DFT results

r²SCAN molecular dynamics gives one impact of a neutral 25 eV H atom on reconstructed β-Si₃N₄(0001) surface, free of adsorbates (incident along the normal, on a line that passes 1.78 Å from N 0.8 Å below the top and 0.46 Å from Si 1.9 Å below the top, slab at 0 K) (remark: one trajectory, not a mean) a maximum depth d_max of H below the topmost host atom (negative above it) of 1.46 angstrom, a distance of closest approach between the projectile and any N atom of 1.05 angstrom, a distance of closest approach between the projectile and any Si atom of 0.79 angstrom, an energy of the most energetic Si recoil in the target of 1.40 eV and an energy of the most energetic N recoil in the target of 0.35 eV.